Calculated properties

HSE06 hybrid DFT gives the B_C-N_C complex in 3C-silicon carbide (3C polytype, charge +1, spin 1/2, about Cs symmetry, nucleus: Si with 3 C at 1.89 Å and 1 B at 1.94 Å, 1.94 Å from the atom with the most spin) a local spin population from Voronoi analysis of 0.001 electrons, a local s-channel spin population (PAW-sphere projection) of -0.002 electrons, a PAW-sphere p spin population of the atom of -0.006 electrons and an integrated d spin density inside the atomic PAW sphere of 0.006 electrons.
PBEsol on HSE06 geometries predicts that the Sn_Si-Te_Si complex in diamond cubic silicon (charge +1, spin 1/2, about C3v symmetry, nucleus: Si with 3 Si at 2.33 to 2.34 Å and 1 Te at 2.63 Å, with the most spin, mean of 3 alike) (remark: probably depends on the cell's size) has a local spin population from Voronoi analysis of 0.075 electrons.